Calculated properties

[r2SCAN-D4//ωB97X-D3(BJ)] gas-phase dissociative ionization e⁻ + MoCl5(thf) → MoCl5⁺ + THF + 2 e⁻, thf: tetrahydrofuran (remark: not checked against measurements): E_th (thermochemical, 0 K) = 9.76 eV
[r2SCAN+rVV10] α-cristobalite SiO2(101) with 4.9 NH2 per nm², etch step (*O)SiF3 + HF(g) → *OH + SiF4(g) (HF breaking the last Si-O back bond; once the site has reacted with 2 HF), 1.63 nm² cell (remark: the surface is metastable, as it has a lower form): vacuum-aligned highest occupied level of the product slab, free of gaseous products = -6.01 eV, vacuum-referenced energy of the slab's lowest unoccupied state after reaction and desorption of any volatile product = -0.55 eV, dipole moment change Δμ_z per cell (z pointing out of the surface, after minus before the step, any volatile product removed) = 0.24 e Å
[RPBE ΔSCF on r2SCAN+rVV10 geometries] clean c-TaN(100) with a distorted structure, surface Ta atom (bonded to 5 N, and to O of the adsorbate; 0.4 Å below the adsorbate-free surface's top heavy atom; one of 2 alike) beside intact adsorbed O3, surface concentration Γ = 0.65 nm⁻² (remark: its lab check passed, but had no case like this; the thin slab distorts; the surface is metastable, as it has a lower form; the slab is probably too thin, so it may be 0.4 eV off; at best metastable, as a reacted form is lower): XPS chemical shift of Ta 4f7/2 from the substrate component = -0.10 eV
[TASK on r2SCAN geometries] heavily Br-doped ZnO (P6₃mc) at a doping level of 5.9×10²⁰ cm⁻³ (1.39% of O replaced), neutral dopants on a regular lattice, r2SCAN cell of the dopant-free crystal, SOC off (remark: not checked against measurements): change in VBM energy due to doping, with the host atom cores as reference = -0.001 eV, Bloch spectral weight of the VB edge = 96 %, bromine character of the valence band edge = 0.1 %, E_C(doped) − E_C(undoped) with the host cores aligned = -0.021 eV, Bloch spectral weight of the CB edge = 98 %, Br contribution to the conduction band minimum = 0.5 %
[hybrid DFT (HSE06)] wurtzite aluminum nitride (P63mc), complex formed by sulfur replacing nitrogen and beryllium replacing aluminum, ground-state structure at each charge state q (remark: not checked against measurements): Fermi level above E_V at which the stable charge state changes between +1 and 0, for a hydrostatic volume change of -1.5% = 0.243 eV, Fermi level above E_V at which the stable charge state changes between +1 and 0, for a hydrostatic volume change of +1.5% = 0.358 eV, Fermi level above E_V at which the stable charge state changes between +1 and 0, with -2% biaxial strain in the (001) plane = 0.354 eV, Fermi level above E_V at which the stable charge state changes between +1 and 0, with +2% biaxial strain in the (001) plane = 0.216 eV, (+1/0) charge transition level above the VBM at -1% strain under uniaxial stress along [100], most favorable defect orientation = 0.320 eV, (+1/0) charge transition level above the VBM at +1% strain under uniaxial stress along [100], most favorable defect orientation = 0.286 eV
[LAK with a full core hole on r2SCAN geometries] non-crystalline In–Ga–Zn oxide with [In]:[Ga]:[Zn] = 1:3:6, O atom (neighbours Ga at 1.83 Å (which has 4 O), Zn at 1.85 Å (3 O), Zn at 2.01 Å (4 O); 2.59 Å from the defect) at an O vacancy (charge 0; the missing O was bonded to 2 Ga and 1 Zn; nearest metals Ga at 1.5 Å, Ga at 1.6 Å, Zn at 2.4 Å, Ga at 3.3 Å and Zn at 3.5 Å) (remark: such values missed their lab check; a learned potential made the glass): O K-edge onset energy relative to that of the same atom in the defect-free cell = -0.40 eV, change in oxygen K-edge X-ray absorption centroid energy from that of the same atom without the defect = -0.10 eV
[r2SCAN molecular dynamics] initially bare W(110), then modified (added Cl: 4.7 per nm²), recoil ejection of W from the surface, kick along the outward normal to the W atom, which has 10 W-W and 2 W-Cl bonds to the surface and lies 1.83 Å below the highest atom, 0.85 nm² cell at 0 K, one trajectory after a recoil of 13.31 eV: tungsten height increase Δh at 158.46 fs = 3.53 Å, tungsten height increase Δh at 203.11 fs = 4.04 Å, tungsten height increase Δh at 252.23 fs = 4.50 Å, tungsten height increase Δh at 314.75 fs = 5.02 Å, tungsten height increase Δh at 377.26 fs = 5.51 Å
[ωB97X-D3(BJ)] transition state of the gas-phase ligand exchange Ni(acac)2 + AlH(CH3)2 → NiH(acac) + Al(acac)(CH3)2, triplet path, step 2 of 2; acac: acetylacetonate: N_α − N_β on the first reactant fragment = 1.82
[ωB97M-V/C-PCM//B3LYP-D4] aqueous Si-O scission with OH⁻ as the etching species (SiF3-OSi(OH)3 cluster for SiO2), microsolvated with 1 extra H2O, 1 mol·L⁻¹ etchant, associative (via adduct) (remark: this method missed its lab check; the change with temperature is unreliable; with so few waters the barrier may be far off): log10 of the Eyring rate constant per bond (s⁻¹) at 80 °C and 1 M etchant = -0.5
[HSE06 (relaxed in HSE06)] H interstitial in 1:1:2 (In:Ga:Zn) amorphous In-Ga-Zn oxide, number of atoms: 162, sample index: 4, Fermi level: CBM, reference: ½H2 (remark: a learned potential made the glass; the activation energy is too high, to judge by measurements): formation plus migration energy for long-range diffusion, from the lowest-energy site, charge state +1 = 0.19 eV
[r2SCAN on a learned potential's geometries] single N atom inserted into amorphous W4N, averaged over cells (remark: exchange with the host's own atoms wasn't searched, and may be easier; a learned potential made the glass): ⟨l⟩ along the easiest endless path = 1.5 Å
[DFT (r2SCAN)] heavily doped AlP (F-43m) with 3.12% substitution of Al by Sn ([Sn] = 7.6×10²⁰ cm⁻³), neutral dopants on a regular lattice, r2SCAN cell of the dopant-free crystal, SOC off (remark: the same calculation in HSE06 missed its lab check): Drude effective mass of the dopant-free host with as many conduction electrons, modelled with rigid bands = 0.422 m_0, unscreened ħω_p (undoped host, rigid bands, same electron concentration) = 1.58 eV
[r2SCAN on HSE06 geometries] monoclinic ZrO2 (P21/c), C on O's site next to Ge on Zr's site, charge -1, spin 1/2, on the O site with 4 Zr at a mean 2.21 Å, about C1 symmetry, nucleus: Zr with 6 O at 2.05 to 2.30 Å and 1 C at 2.37 Å, 2.37 Å from the atom with the most spin (remark: this charge is never the stable one): e²qQ/h (⁹¹Zr) = -29.5 MHz, atomic spin population (Voronoi partitioning) = 0.063 electrons
[PBEsol ΔSCF on r2SCAN+rVV10 geometries] hydroxylated (0001) surface of hexagonal La2O3 with 10.0 OH groups per nm², surface O atom (bonded to H and 3 La; donating an H bond to O; 0.1 Å below the adsorbate-free surface's top heavy atom) beside the adsorbed product of the step O-H* + O-Hf(C5H5)(NMe2)2* → (O)2Hf(C5H5)(NMe2)* + HNMe2 (earlier: HfCp(NMe2)3 binds at O-H and loses NMe2 as HNMe2), surface concentration Γ = 0.83 nm⁻² (remark: its lab check passed, but had no case like this; one of several forms of this termination; the surface is metastable, as it has a lower form; the product may have lower forms; a little less sure, as it converged slowly): O 1s BE (vs. E_vac of the adsorbate-free surface, one-point calibration to experiment) = 533.99 eV
[HSE06//r2SCAN+rVV10] 11.2 H/nm² adsorbed on the initially bare 4H-SiC (11-20) surface, periodic surface cell, 1.07 nm² in area (remark: r2SCAN+rVV10 missed its lab check on level shifts): change in vacuum level on surface modification, aligned to the potential in the slab interior = -0.78 eV
[HISS] diamond-cubic Ge (Fd-3m), C on Ge's site next to C on Ge's site, net spin 0 μB at charge 0 and 1 μB at charge -1 (remark: the pair isn't bound at some charges; this method missed its lab check): (0/-) thermodynamic transition level above the valence band edge = 0.43 eV, (0/-) thermodynamic transition level below the conduction band edge = 0.64 eV